DFT results

isolated Ru adatom on Cu(111) with 25% Ag in the top layer; transition-state theory on PBEsol with r²SCAN+rVV10's prefactor (remark: not checked against measurements; the added element's arrangement is assumed; the prefactor is assumed, and may be tenfold off); rate per path of exchange with a surface atom (25 °C) 0.0092 s⁻¹; rate per path of exchange with a surface atom (100 °C) 7.5 s⁻¹; rate per path of exchange with a surface atom (250 °C) 16000 s⁻¹; rate per path of exchange with a surface atom (400 °C) 1.1e+06 s⁻¹
isolated Co adatom on a pseudomorphic Cu monolayer on Mo(110); transition-state theory on r²SCAN+rVV10 (remark: not checked against measurements; the adatom is metastable, as it's lower once it enters or rearranges the surface; it's partly embedded in the top layer; the added element's arrangement is assumed; the prefactor is assumed, and may be tenfold off; only a scale, as the barrier is under 3 kT); rate per path of exchange with a surface atom (25 °C) 5.7e+12 s⁻¹; rate per path of exchange with a surface atom (100 °C) 5.8e+12 s⁻¹; rate per path of exchange with a surface atom (250 °C) 5.8e+12 s⁻¹; rate per path of exchange with a surface atom (400 °C) 5.9e+12 s⁻¹